First-principles data

Formula; System; Functional; Remark; E_B(Hf 4f7/2) − E_B(substrate Hf 4f7/2) [eV]
bare monoclinic HfO2(001); "surface Hf atom (bonded to 6 O; 0.9 Å below the adsorbate-free surface's top heavy atom) beside reacted SiH4 (split into SiH3 (on Hf and O) and H (on Hf)), coverage 0.95 per nm²"; HSE06 ΔSCF on r²SCAN+rVV10 geometries; "its lab check passed, but had no case like this; the surface is metastable, as it has a lower form; other products may be lower; less sure for a transition metal in a compound"; 0.01